Simulation summary

crystal & space group & system & method & remark & result & expt. \\
\hline
ZnFe$_{3}$O$_{2}$(PO$_{4}$)$_{2}$ & P2$_{1}$/c & - & r2SCAN+U & - & net spin moment 0.00 μ_B/atom & - \\
kesterite-type Cu$_{2}$ZnSiTe$_{4}$ & - & - & r2SCANh & - & net spin moment 0.00 μ_B/atom & - \\
CaPb$_{2}$OsO$_{6}$ & P2$_{1}$/c & - & r2SCAN+rVV10 & - & E$_{f}$ -1.71 eV/atom & - \\
Eu$_{2}$ZnO$_{2}$Cl$_{4}$ & P$\bar{4}$m2 & - & r2SCAN & the magnetic order is undecided & largest site-resolved magnetic moment 5.99 μ_B; J$_{s}$ 0.74 T; absolute spin polarisation at the Fermi level 100 %; energetic preference for ferromagnetism over the lowest-lying alternative ordering 0.0 meV per magnetic atom & - \\
CrV$_{2}$O$_{7}$ & P$\bar{1}$ & compare: mixture & BEEF-vdW & relaxed again into space group R-3 & energy of formation ΔE$_{f}$ at the BEEF-vdW level -2.171 eV/atom; BEEF-vdW ensemble standard deviation of the formation energy 0.230 eV/atom; ensemble uncertainty of the reaction energy for formation from the competing phases 17 meV/atom; proportion of ensemble members predicting it to be more stable than the competing-phase mixture 11 % & - \\
Li$_{2}$EuO$_{2}$ & P$\bar{3}$m1 & - & PBE & - & E$_{f}$ -2.14 eV/atom & - \\
LaCeSb & I4/mmm & - & PBE & - & theoretical density 7.17 g/cc; formation energy with respect to competing phases -35 meV/atom; cohesive energy 4.65 eV/atom; Fermi-level density of states 1.65 per eV per atom & - \\
Lu$_{2}$YFe$_{3}$Al$_{3}$ & R$\bar{3}$m & - & r2SCAN & - & volume 17.8 Å³/atom & - \\
GeSe & Cmcm & - & HSE06 & - & computed bandgap 0.79 eV & GeSe (orthorhombic, Pnma): band gap = 1.16 eV \\
La2O2Se & P-3m1 & - & r2SCAN+rVV10 & - & modulus of elasticity in shear 52 GPa; Young modulus 133 GPa & - \\
Ta$_{2}$Mo$_{2}$Fe$_{3}$ & P6/mmm & - & r2SCAN & - & theoretical density 11.94 g/cc; cohesive energy 5.91 eV/atom; Fermi-level density of states 0.704 per eV per atom & - \\
K$_{2}$AgVSe$_{4}$ & Fddd & - & HSE06 & - & computed direct band gap 2.00 eV & - \\